Calculated properties

crystal & symmetry & case & functional & remark & result \\
\hline
ordered Ge0.25Si0.75 & P-4m2, #115 & - & r2SCAN+SOC & doubtful: it includes the strain energy of another functional's geometry & formation energy 0.01 eV per atom \\
ScGeSbSe4 & R3m, #160 & +1.6% biaxial strain in the (0001) plane, other dimensions held & LDA & - & density of states within about 0.2 eV of the Fermi level 0.067 states/eV per atom; energy relative to the unstrained cell 4.430 meV/atom; mean in-plane stress, positive in tension 1.944 GPa \\
Mo2Fe3Ni4 & C2/m & - & SevenNet-l3i5 (machine-learned potential) & - & bulk modulus 181 GPa \\
Mn2IrCo2CuAl2 & I222, #23 & - & vdW-DF2 & - & calculated band gap 0.00 eV \\
alpha-KrF2 & I4/mmm & at 4 GPa & DD-r2SCANH & - & calculated smallest direct gap 7.644 eV \\
C2N4O4S3 & C2/c, #15 & -3% biaxial strain in the (001) plane, other dimensions held & LDA & - & mean electron effective mass 2.92 electron masses \\
ScVFe2C & P4/mmm, #123 & - & PBEsol+SOC & - & density of states within about 0.2 eV of the Fermi level 1.310 states/eV per atom \\
Pb5CdSe3S3 & P4/mmm, #123 & - & r²SCAN & doubtful & mean electronic relative permittivity 14.45; long-wavelength refractive index (mean over directions) 3.802 \\